Calculated properties

| Compound | Space group | Case | Theory | Remark | Result | measured |
|---|---|---|---|---|---|---|
| trigonal HfS₄Sn | P3m1, no. 156 | neutral S vacancy (V_S) (site 4 of 8), calculated in a cell of 48 atoms | PBE0 | - | calculated largest eigenvalue gap in the neighborhood of the Fermi level 1.990 eV; calculated highest occupied to lowest unoccupied eigenvalue gap 1.990 eV | - |
| BaSrAg2Sb2 | P-3m1 | - | PBEsol0 | - | calculated largest eigenvalue gap in the neighborhood of the Fermi level 1.075 eV; calculated highest occupied to lowest unoccupied eigenvalue gap 1.075 eV | - |
| rhombohedral AsInTeZn | R3m, no. 160 | Bi-on-Te substitution (Bi_Te), 1 of 7 replaced | LAK | - | calculated largest eigenvalue gap in the neighborhood of the Fermi level 0.682 eV; calculated highest occupied to lowest unoccupied eigenvalue gap 0.000 eV | - |
| orthorhombic H₄O₄P₂Zn | Pmma, no. 51 | neutral Zn vacancy (V_Zn), calculated in a cell of 44 atoms | HSE06+D3(BJ) | - | calculated largest eigenvalue gap in the neighborhood of the Fermi level 4.953 eV; calculated highest occupied to lowest unoccupied eigenvalue gap 0.729 eV; total spin magnetic moment of the cell 2 Bohr magnetons; largest local spin magnetic moment μ_spin 0.483 Bohr magnetons | - |
| Pd2GeO6 | - | N substituting for O (next to 2 Ge and 1 Pd) in a sheet, 1 in 30 | GGA-PBEsol | - | calculated largest eigenvalue gap in the neighborhood of the Fermi level 0.918 eV; calculated highest occupied to lowest unoccupied eigenvalue gap 0.918 eV | - |
| monoclinic Al₂In₂N₅Sc | Cm, no. 8 | neutral antisite In on the Al sublattice (In_Al) (site 2 of 2), calculated in a cell of 30 atoms | M06 | - | calculated largest eigenvalue gap in the neighborhood of the Fermi level 3.638 eV; calculated highest occupied to lowest unoccupied eigenvalue gap 3.638 eV | - |
| rhombohedral La₂O₆PbSn | R3, no. 146 | - | GGA-PBEsol | - | calculated largest eigenvalue gap in the neighborhood of the Fermi level 2.657 eV; calculated highest occupied to lowest unoccupied eigenvalue gap 2.657 eV | - |
| B8 MgTe | - | As-on-Mg substitution (As_Mg), 1 of 24 replaced | rMS-RPBEl | - | calculated largest eigenvalue gap in the neighborhood of the Fermi level 1.442 eV; calculated highest occupied to lowest unoccupied eigenvalue gap 0.000 eV | undoped MgTe (zincblende, F-43m): band gap 3.4 eV (direct, low temperature) |
| Zn4Se3Te | Pmm2 | - | HSE06+D3(BJ) | - | calculated largest eigenvalue gap in the neighborhood of the Fermi level 2.160 eV; calculated highest occupied to lowest unoccupied eigenvalue gap 2.160 eV | - |
| triclinic Ag₂CuO₄P | P1, no. 1 | neutral Cu vacancy (V_Cu), calculated in a cell of 32 atoms | GGA-PBEsol | doubtful: the cell isn't fully relaxed | calculated largest eigenvalue gap in the neighborhood of the Fermi level 0.333 eV; calculated highest occupied to lowest unoccupied eigenvalue gap 0.000 eV | - |
| HfMoO4 | I41/amd | neutral Mo-on-Hf antisite, 24-atom cell | HSE | - | calculated largest eigenvalue gap in the neighborhood of the Fermi level 2.746 eV; calculated highest occupied to lowest unoccupied eigenvalue gap 2.746 eV; total spin magnetic moment of the cell 10 Bohr magnetons; largest local spin magnetic moment μ_spin 1.467 Bohr magnetons | - |
| MgZn3SeTe3 | Cm | neutral Zn vacancy (next to 4 Te), 32-atom cell | LDA | - | calculated largest eigenvalue gap in the neighborhood of the Fermi level 0.787 eV; calculated highest occupied to lowest unoccupied eigenvalue gap 0.000 eV | - |